{"formula": "amorphous SiO2 with 4.1 OH per nm²", "case": "reaction O-H* + Ru(acac)2(CO)2 → O-Ru(acac)(CO)2* + Hacac (Ru(acac)2(CO)2 = bis(acetylacetonato)dicarbonylruthenium) at a full inhibitor layer of bis(dimethylamino)dimethylsilane (bound by SiMe2(NMe2)2 + H* → SiC4H12N* + C2H7N; 2.1 per nm²), less one molecule per cell,, 1.45 nm² cell, gas at 10 Pa", "xc": "transition-state theory on rev-vdW-DF2//r2SCAN+rVV10", "remark": "not checked against measurements; one patch of a glass that a learned potential made; the reference layer relaxed to a lower form; the slab has a lower form; with estimated vibrations", "log10 of the net turnover frequency in s⁻¹ at 150 °C, neglecting competing reactions": -14.8, "log10 of the net turnover frequency in s⁻¹ at 250 °C, neglecting competing reactions": -12.6, "log10 of the net turnover frequency in s⁻¹ at 350 °C, neglecting competing reactions": -11.0}
{"formula": "amorphous Si3N4 with 4.3 NH2 and 4.3 NH per nm², carrying the product of N-H* + Mo(NtBu)2(NMe2)2 → N-Mo(NtBu)2(NMe2)* + HNMe2", "case": "reaction Mo(NtBu)2(NMe2)* + H2 → MoH(NtBu)2* + HNMe2, 2.33 nm² cell, gas at 10 Pa", "xc": "transition-state theory on optB88-vdW//r2SCAN+rVV10", "remark": "not checked against measurements; its edge-sharing tetrahedra may be unusually reactive; one patch of a glass that a learned potential made; the adsorbed and transition states count from slightly different forms of the surface; the reference surface relaxed to a lower form; the slab has a lower form", "log10 of the net turnover frequency in s⁻¹ at 150 °C, neglecting competing reactions": -14.4, "log10 of the net turnover frequency in s⁻¹ at 250 °C, neglecting competing reactions": -11.3, "log10 of the net turnover frequency in s⁻¹ at 350 °C, neglecting competing reactions": -9.1, "log10 of the net turnover frequency in s⁻¹ at 450 °C, neglecting competing reactions": -7.5}
{"formula": "bare W(110)", "case": "reaction Ru(tmm)(CO)3 → C7H5O3Ru* + H* (by C-H scission; Ru(tmm)(CO)3 = tricarbonyl(trimethylenemethane)ruthenium) at a full inhibitor layer of acetylacetone (enol) (bound by Hacac → C5H7O2* + ½ H2; 2.7 per nm²), less one molecule per cell,, 1.48 nm² cell, gas at 10 Pa", "xc": "transition-state theory on r2SCAN+rVV10", "remark": "not checked against measurements; assumes that the H is carried off; with estimated vibrations", "log10 of the net turnover frequency in s⁻¹ at 150 °C, neglecting competing reactions": 4.2, "log10 of the net turnover frequency in s⁻¹ at 250 °C, neglecting competing reactions": 4.2, "log10 of the net turnover frequency in s⁻¹ at 350 °C, neglecting competing reactions": 4.1}
{"formula": "hydroxylated m-ZrO2(-111) surface (4.5 bridging OH/nm²)", "case": "reaction [C5H7O2]* + MoO2Cl2 → Cl* + [C5H7O2]MoO2Cl* at a full inhibitor layer of acetylacetone (enol) (bound by Hacac + OH* → C5H7O2* + H2O; 3.0 per nm²), 1.33 nm² cell, gas at 10 Pa", "xc": "transition-state theory on optB88-vdW//r2SCAN+rVV10", "remark": "not checked against measurements; an unconfirmed saddle; the product can fall back, so it assumes a further step that takes 1 s; with estimated vibrations", "log10 of the net turnover frequency in s⁻¹ at 250 °C, neglecting competing reactions": -10.9, "log10 of the net turnover frequency in s⁻¹ at 400 °C, neglecting competing reactions": -11.7, "log10 of the net turnover frequency in s⁻¹ at 550 °C, neglecting competing reactions": -12.2}
{"formula": "bare TiN(100)", "case": "reaction Hf(NMe2)4 → C8H23HfN4* + H* (by C-H scission, on the surface's metal atoms; Hf(NMe2)4 = tetrakis(dimethylamido)hafnium) at a full inhibitor layer of bis(dimethylamino)dimethylsilane (bound by SiMe2(NMe2)2 → SiC4H12N* + C2H6N*; 1.1 per nm²), less one molecule per cell,, 1.78 nm² cell, gas at 10 Pa", "xc": "transition-state theory on optB88-vdW//r2SCAN+rVV10", "remark": "not checked against measurements; no path to this product was searched; with estimated vibrations", "log10 of the net turnover frequency in s⁻¹ at 150 °C, neglecting competing reactions": -16.4, "log10 of the net turnover frequency in s⁻¹ at 250 °C, neglecting competing reactions": -10.8, "log10 of the net turnover frequency in s⁻¹ at 350 °C, neglecting competing reactions": -7.0}
{"formula": "clean (111) surface of copper", "case": "reaction Ru(EtCp)2 → Ru(EtCp)* + EtCp* (Ru(EtCp)2 = bis(ethylcyclopentadienyl)ruthenium) at a full inhibitor layer of butylamine (bound by BuNH2 → C4H10N* + ½ H2; 6.1 per nm²), less one molecule per cell,, 1.48 nm² cell, gas at 10 Pa", "xc": "transition-state theory on rev-vdW-DF2//r2SCAN+rVV10", "remark": "not checked against measurements; from a constrained structure, not a true saddle; the final products' energy is unknown; the inhibitors move aside, over an unknown barrier; with estimated vibrations", "log10 of the net turnover frequency in s⁻¹ at 150 °C, neglecting competing reactions": -69.7, "log10 of the net turnover frequency in s⁻¹ at 250 °C, neglecting competing reactions": -56.5, "log10 of the net turnover frequency in s⁻¹ at 350 °C, neglecting competing reactions": -47.5}
{"formula": "amorphous HfO2 with 6.7 OH per nm²", "case": "reaction C3H9OSi* + H2O → C3H10OSi + OH* at a full inhibitor layer of (dimethylamino)trimethylsilane (bound by SiMe3(NMe2) + H* → SiC3H9* + C2H7N; 2.5 per nm²), 1.19 nm² cell, gas at 10 Pa", "xc": "transition-state theory on optB88-vdW//r2SCAN+rVV10", "remark": "r2SCAN+rVV10 missed its lab check on layers' densities and losses; one patch of a glass that a learned potential made", "log10 of the net turnover frequency in s⁻¹ at 150 °C, neglecting competing reactions": -0.8, "log10 of the net turnover frequency in s⁻¹ at 250 °C, neglecting competing reactions": -0.5, "log10 of the net turnover frequency in s⁻¹ at 350 °C, neglecting competing reactions": -0.3, "log10 of the net turnover frequency in s⁻¹ at 450 °C, neglecting competing reactions": -0.2}
{"formula": "amorphous Si2N2O (1.7 NH2/nm², 3.4 OH/nm², 3.4 NH/nm²)", "case": "reaction O-[C3H9Si]* + MoO2Cl2 → O-MoOCl2(O[C3H9Si])* at a full inhibitor layer of (dimethylamino)trimethylsilane (bound by SiMe3(NMe2) + H* → SiC3H9* + C2H7N; 2.5 per nm²), 1.18 nm² cell, gas at 10 Pa", "xc": "transition-state theory on r2SCAN+rVV10", "remark": "not checked against measurements; its edge-sharing tetrahedra may be unusually reactive; one patch of a glass that a learned potential made; the product can fall back, so it assumes a further step that takes 1 s; the slab has a lower form; with estimated vibrations", "log10 of the net turnover frequency in s⁻¹ at 250 °C, neglecting competing reactions": -14.1, "log10 of the net turnover frequency in s⁻¹ at 400 °C, neglecting competing reactions": -12.6, "log10 of the net turnover frequency in s⁻¹ at 550 °C, neglecting competing reactions": -12.9}